1. Pd2Au2Al (space group I4/mmm, #139): PBEsol+DMFT largest long-lived d-shell local moment in the paramagnetic state 0.008 μ_B, maximum instantaneous local moment of a d shell 0.663 μ_B, quasi-particle mass in units of the bare band mass 1.009
2. Y2Mn3CoSi4 (space group P-4m2, #115): PBEsol+DMFT largest long-lived d-shell local moment in the paramagnetic state 2.285 μ_B, maximum instantaneous local moment of a d shell 2.806 μ_B
3. MnPtTe (space group R3m, #160), -1% [1-100] uniaxial strain: PBEsol+DMFT largest long-lived d-shell local moment in the paramagnetic state 4.176 μ_B, maximum instantaneous local moment of a d shell 4.236 μ_B
4. NiAgSn6 (space group R-3): PBEsol+DMFT largest long-lived d-shell local moment in the paramagnetic state 0.000 μ_B, maximum instantaneous local moment of a d shell 0.933 μ_B, quasi-particle mass in units of the bare band mass 1.026
5. Ti5MoRh4 (space group P4/mmm, #123): PBEsol+DMFT largest long-lived d-shell local moment in the paramagnetic state 0.183 μ_B, maximum instantaneous local moment of a d shell 1.737 μ_B, quasi-particle mass in units of the bare band mass 1.175
6. FePt2Ni (space group P4/mmm, #123), sheared by +2.25% between the [110] and [001] axes: PBEsol+DMFT largest long-lived d-shell local moment in the paramagnetic state 2.817 μ_B, maximum instantaneous local moment of a d shell 2.981 μ_B
7. CoPdAs (space group F-43m, #216): PBEsol+DMFT largest long-lived d-shell local moment in the paramagnetic state 0.338 μ_B, maximum instantaneous local moment of a d shell 1.483 μ_B, quasi-particle mass in units of the bare band mass 1.500
8. HfNi4Li (space group F-43m): PBEsol+DMFT largest long-lived d-shell local moment in the paramagnetic state 0.089 μ_B, maximum instantaneous local moment of a d shell 1.014 μ_B, quasi-particle mass in units of the bare band mass 1.419
9. Fe4Ni2ZnGa (space group P-4m2, #115): PBEsol+DMFT largest long-lived d-shell local moment in the paramagnetic state 2.307 μ_B, maximum instantaneous local moment of a d shell 2.587 μ_B
10. CoAu2CuSn2 (space group C2/m): PBEsol+DMFT largest long-lived d-shell local moment in the paramagnetic state 0.607 μ_B, maximum instantaneous local moment of a d shell 1.490 μ_B, quasi-particle mass in units of the bare band mass 1.685
11. Ag2CoSiTe4 (space group I-42m, #121), under biaxial strain of +1.6% in the (001) plane: PBEsol+DMFT largest long-lived d-shell local moment in the paramagnetic state 1.915 μ_B, maximum instantaneous local moment of a d shell 2.015 μ_B
12. Cu2MnSiS3Se (space group Cm, #8), under 7.5 GPa: PBEsol+DMFT largest long-lived d-shell local moment in the paramagnetic state 4.743 μ_B, maximum instantaneous local moment of a d shell 4.771 μ_B